Calculated properties

PBE run on PbSbO2Cl in #63, (100) surface, 11.4 Å slab finished: surface energy = 0.42 J m-2
PBEsol run on Au2O3 (gold sesquioxide) in #43, (010) surface, 12.8 Å slab finished: average distance from each atom to its closest neighbor = 1.971 Å, z_max − z_min of the slab's atomic positions = 11.60 Å, minimum interatomic distance = 1.942 Å
PBE+D3(BJ) run on Sb4Se3S3 in Pmn21 finished: E_f = -0.32 eV per atom
PBEsol run on cubic sodium tetraselenoantimonate, (001) surface, 18.5 Å slab finished: average distance from each atom to its closest neighbor = 2.694 Å, z_max − z_min of the slab's atomic positions = 17.73 Å, minimum interatomic distance = 2.482 Å
PBEsol run on WSiC2 in #186, (11-20) surface, 6.2 Å slab finished: density of electronic states g(E) within roughly 0.2 eV on either side of the Fermi level = 0.393 states/eV per atom
HSE06 run on ScAl2N3 in P-3m1 finished: computed minimum direct band gap = 3.824 eV
HSE06 run on MoWTe4, free-standing 2D crystal, +0.8% in-plane biaxial strain finished: electron affinity = 3.68 eV
r2SCAN+D3(BJ)-ATM run on chalcopyrite AISe in #122, (110) surface, 10.7 Å slab finished: E_vac − E_VBM = 5.89 eV
SCAN run on Zn2Cd3S3Se2 in #160, (11-20) surface, 4.1 Å slab finished: E_vac − E_VBM = 6.14 eV
PBEsol run on In2BAs3 in #44, (100) surface, 7.8 Å slab finished: average distance from each atom to its closest neighbor = 2.247 Å, z_max − z_min of the slab's atomic positions = 6.447 Å, minimum interatomic distance = 2.024 Å
HSE06 run on As2S3 (arsenious sulfide) in #14, free-standing 2D crystal, layer count 1 finished: computed VBM–CBM gap = 2.91 eV [experiment: bulk As2S3 (monoclinic, P21/c): band gap 2.5 eV]
LDA run on PbGeSSe in #31, (010) surface, 11.5 Å slab finished: electron affinity = 3.25 eV
PBEsol run on TiSiC2 in #160, neutral vacancy on the carbon sublattice (next to 3 Si and 1 Ti), 64-atom supercell, -1% in-plane biaxial strain, (0001)-oriented in the ordered crystal's frame finished: mean outward relaxation of the nearest neighbours around the defect = 0.027 Å, displacement d_max of the most displaced host atom = 0.195 Å
LDA run on ZnIn2Se4 (zinc indium selenide) in #82, neutral oxygen interstitial, 35-atom supercell at -1% equibiaxial strain parallel to (001), pure elements as reservoirs (remark: doubtful: it includes the strain energy of another functional's geometry) finished: E_form = -0.65 eV
rigid-ion Morse (force field) run on SiGe3O8 in #143 finished: V/N = 19.6 Å³ per atom
r2SCAN run on CuCaP in #194, (11-20) surface, 6.0 Å slab finished: average distance from each atom to its closest neighbor = 2.446 Å, z_max − z_min of the slab's atomic positions = 4.181 Å, minimum interatomic distance = 2.222 Å
PBEsol run on TaP in I41md, (110) surface, 8.3 Å film (remark: doubtful: it includes the strain energy of another functional's geometry) finished: surface energy = 2.61 J m-2
RPBE run on Cd2AsCl in #156, (11-20) surface, 6.7 Å slab finished: computed VBM–CBM gap = 1.11 eV
r2SCAN run on Ga4AlAs5 in Cm, (010) surface, 8.0 Å film (remark: doubtful: it includes the strain energy of another functional's geometry) finished: surface energy = 0.74 J m-2
MACE-MPA-0 (machine-learned potential) run on AlInO3 in #8 finished: E_f = -2.30 eV per atom
r2SCAN+D4 run on BiSbTe3 in #160, free-standing 2D crystal, 3 monolayers finished: computed minimum direct band gap = 0.475 eV
HSE06@PBE run on Si (elemental silicon), (001) surface, H-terminated 4.1 Å slab finished: E_vac − E_VBM = 6.17 eV
PBEsol run on InGaAsSb in P3m1, (11-20) surface, 6.5 Å film finished: average distance from each atom to its closest neighbor = 2.536 Å, z_max − z_min of the slab's atomic positions = 4.832 Å, minimum interatomic distance = 2.412 Å
RPBE run on Fe8Zr2TaHf in #156 (remark: doubtful: it includes the strain energy of another functional's geometry) finished: formation energy referenced to the P-6m2 phases of HfZrFe4 and TaZrFe4 = 2.679 meV/atom